compound  space group  case  method  remark  result
PuIn  P4/mmm, No. 123  -  PBEsol  -  magnetization M 2.8 Bohr magnetons per atom
ZrCoZn5  P4/mmm  -  MACE-MPA-0 (machine-learned potential)  -  C44 65.73 GPa; Poisson's ratio (Hill) 0.297; longitudinal wave velocity of the polycrystalline aggregate 4.738 km/s; speed of sound (shear waves, polycrystal) 2.545 km/s; Debye temperature from elastic constants 333.7 K
MnFe3Co2Ni2  Amm2, No. 38  external pressure of 15 GPa  r²SCAN  -  magnetization M 1.9 Bohr magnetons per atom
ZrAg2Ga  Fm-3m  -  PBEsol  -  mass density 8.959 g/cc; average nearest-neighbor distance 2.830 Å; a 6.537 Å; average nearest-neighbor distance at the 8-coordinate Ag site 2.830 Å
TaRh  P21/m, No. 11  -  HSE06  -  average DOS within approximately ±0.2 eV of the Fermi level 0.510 states/eV per atom; average Fermi velocity 5.733 10⁵ m/s; arithmetic mean of the Voigt and Reuss shear moduli 85.87 GPa; polycrystalline Young's modulus (Hill) 231.3 GPa; Poisson's ratio (Hill) 0.346; longitudinal wave velocity of the polycrystalline aggregate 4.938 km/s
Cs3Cu2I  P4/mmm, No. 123  -  SCAN  doubtful: it includes the strain energy of another functional's geometry  E_f -0.3 eV atom⁻¹
C10H6Cl2N4  P-1  -  HSE06+D3  -  mass density 1.608 g/cc; average nearest-neighbor distance 1.221 Å; a 5.277 Å; cell parameter along the b axis 9.198 Å; c lattice constant 11.61 Å; average distance from the Cl site to the atoms in its nearest-neighbour shell 1.704 Å
cubic CsPbBr3  Pm-3m  -  r²SCAN  -  calculated lowest direct bandgap 1.896 eV
Ni9ZnIn2  P4/mmm  -  PET-OMat-S (machine-learned potential)  -  bulk modulus K 161 GPa
H6SeSBr2  R3m, No. 160  -  HSE06+BSE  -  electron–hole binding energy of the lowest direct excitonic state 0.754 eV; first bright exciton energy EX 4.859 eV; refractive index at 589 nm including excitonic effects 2.250
Nb2V3Fe  R-3m  -  SevenNet-0 (machine-learned potential)  -  E_f -0.1 eV atom⁻¹
K2TaBr6  Fm-3m, No. 225  -  LDA  -  average DOS within approximately ±0.2 eV of the Fermi level 0.924 states/eV per atom
Ag2CaBr4  C2/m, No. 12  -  r²SCAN  -  bulk modulus K 22 GPa
SrNbPS2  P4/mmm, No. 123  -  MS-PBEl  -  mean atomic volume 23 Å^3/atom
Fe2Ni7  P-62m, No. 189  -  PET-OMat-S (machine-learned potential)  -  mean atomic volume 11 Å^3/atom
Mg4In2AsPN8  Pm, No. 6  -  mBEEF  -  calculated band-gap energy 2.3 eV
Mo4RhPt  F-43m  on the lattice of Cr4RhPt  r²SCAN  -  average nearest-neighbor distance 2.487 Å; average nearest-neighbor distance at the 6-coordinate Mo site 2.353 Å
Cs3SO4F  I4/mcm, No. 140  -  SevenNet-0 (machine-learned potential)  -  C44 9.64 GPa; Poisson's ratio (Hill) 0.317; longitudinal wave velocity of the polycrystalline aggregate 2.868 km/s; speed of sound (shear waves, polycrystal) 1.485 km/s; Debye temperature from elastic constants 175.7 K
InGaAs2  P3m1  -  rSCAN  doubtful: it includes the strain energy of another functional's geometry  E_f -0.4 eV atom⁻¹
CuPS3  P1  -  PBEsol  -  mass density 3.097 g/cc; average nearest-neighbor distance 2.088 Å
CsHgAlF6  P312, No. 149  -  PET-MAD-S 1.6 (machine-learned potential)  -  arithmetic mean of the Voigt and Reuss shear moduli 10.38 GPa; polycrystalline Young's modulus (Hill) 28.28 GPa; C11 63.91 GPa; C12 48.23 GPa; C13 20.01 GPa; C33 35.37 GPa
Cu3HgTe4  P-43m, No. 215  -  HSE06  -  mean atomic volume 24 Å^3/atom
UV2O6  C2/m, No. 12  -  HSE06  -  highest spin moment of any atom 1.432 Bohr magnetons
MgZn2Se2Te  P3m1  -  HSE06  -  mean atomic volume 26 Å^3/atom
Pt7Ni5  Pmm2, No. 25  -  HSE12  -  average DOS within approximately ±0.4 eV of the Fermi level 0.303 states/eV per atom; spin polarisation near the Fermi level -8.28 %; highest spin moment of any atom 1.430 Bohr magnetons
ZrNi4S4  I-42m  -  PBEsol  -  E_f -0.6 eV atom⁻¹
D019 Fe3Ga  -  -1% isotropic strain within the (0001) plane  CHGNet 0.3.0 (machine-learned potential)  -  E_strained − E_unstrained 1.417 meV/atom; direction-averaged in-plane stress σip (positive for tension) -1.923 GPa
Pd2Au3CoIn3  P-62m, No. 189  external pressure of 5 GPa  r²SCAN  -  mean atomic volume 17 Å^3/atom
Cu2ZnTiS2Se2  Fmm2, No. 42  -  PET-MAD-S 1.6 (machine-learned potential)  -  bulk modulus K 75 GPa
Bi3S3O2  I4/mmm, No. 139  external pressure of 3 GPa  r2SCAN+D3(BJ)  -  calculated band-gap energy 0.4 eV
Mn13Co2  C2/m, No. 12  external pressure of 7.5 GPa  LDA  -  average DOS within approximately ±0.4 eV of the Fermi level 1.447 states/eV per atom; highest spin moment of any atom 0.110 Bohr magnetons
CrMn2Pt  Fm-3m, No. 225  -  r²SCAN  -  bulk modulus K 137 GPa